{"compound": "gas-phase FeI₂(CO)₄ fragmentation yielding FeI₂(CO)₃ and CO", "method": "r2SCAN-D4//ωB97X-D3(BJ)", "remark": "not checked against measurements; a ground state's spin is unsure", "bond dissociation energy at 0 K [eV]": 1.54}
{"compound": "gas-phase dissociation Ru(EtCp)Me(CO) → RuMe(CO) + EtCp", "method": "PBE0-D3(BJ)//ωB97X-D3(BJ)", "remark": "not checked against measurements", "bond dissociation energy at 0 K [eV]": 3.67}
{"compound": "gas-phase TaF₄(NH₂) fragmentation yielding TaF₄ and NH₂", "method": "r2SCAN-D4//ωB97X-D3(BJ)", "remark": "not checked against measurements", "bond dissociation energy at 0 K [eV]": 4.13}
{"compound": "reaction RuCl₂(OH)(g) → RuCl(OH)(g) + Cl(g)", "method": "r2SCAN-D4//ωB97X-D3(BJ)", "remark": "not checked against measurements; a ground state's spin is unsure", "bond dissociation energy at 0 K [eV]": 3.02}
{"compound": "reaction HfCl(OH)₃(g) → Hf(OH)₃(g) + Cl(g)", "method": "CCSD(T)//ωB97X-D3(BJ)", "remark": "not checked against measurements", "bond dissociation energy at 0 K [eV]": 5.34}
{"compound": "reaction C₆F₁₄(g) → CF₃CFCF₂CF₂CF₂CF₃(g) + F(g)", "system": "parent molecule: perfluorohexane", "method": "PBE0-D3(BJ)//ωB97X-D3(BJ)", "remark": "not checked against measurements", "bond dissociation energy at 0 K [eV]": 4.69}
{"compound": "gas-phase dissociation Mo(MeCp)(CO)(NO) → Mo(MeCp)(NO) + CO", "method": "ωB97M-V//ωB97X-D3(BJ)", "remark": "not checked against measurements; the double hybrid and the other functionals disagree; a ground state's spin is unsure", "bond dissociation energy at 0 K [eV]": 1.94}
{"compound": "reaction InCl₂(OH)(g) → InCl(OH)(g) + Cl(g)", "method": "r2SCAN-D4//ωB97X-D3(BJ)", "remark": "not checked against measurements", "bond dissociation energy at 0 K [eV]": 3.63}
{"compound": "gas-phase dissociation Sn(tBu)(NMe2) → Sn(NMe2) + tBu", "method": "B2GP-PLYP-D3(BJ)//ωB97X-D3(BJ)", "remark": "not checked against measurements", "bond dissociation energy at 0 K [eV]": 1.93}
{"compound": "the gas-phase dissociation MoCl2(CO)3 → MoCl2(CO)2 + CO", "method": "PBE0-D3(BJ)//ωB97X-D3(BJ)", "remark": "not checked against measurements; a ground state's spin is unsure", "bond dissociation energy at 0 K [eV]": 1.02}
{"compound": "gas-phase Si(CF₃)Cl fragmentation yielding SiCl and CF₃", "method": "PBE0-D3(BJ)//ωB97X-D3(BJ)", "remark": "not checked against measurements", "bond dissociation energy at 0 K [eV]": 2.74}
{"compound": "gas-phase dissociation Al(tBu)Cl2 → AlCl2 + tBu", "method": "PBE0-D3(BJ)//ωB97X-D3(BJ)", "remark": "not checked against measurements", "bond dissociation energy at 0 K [eV]": 2.80}